Simulation summary

crystal  method  remark  Ta-C distance in the transition state (breaking bond) [Å]  magnitude of the transition state's imaginary frequency (rigid slab) [cm-1]  net Bader charge on the adsorbate in the transition state [e]  zero-point correction to the forward barrier [eV]
decomposition of surface-bound Ta(C2H4)Cl4 to surface-bound TaCl4 and C2H4 on aluminum-terminated Al3Ta(110)  rev-vdW-DF2  -  2.54  164  -1.70  0.01
reaction TaH3(cyclo[CCHCHCHCH])(Cp)* → TaH3(Cp)* + cyclo[CCHCHCHCH]* on Si-terminated TaSi2(10-12)  rev-vdW-DF2  the barrier may be too low, as DFT didn't follow the whole path  3.27  35  -1.60  0.01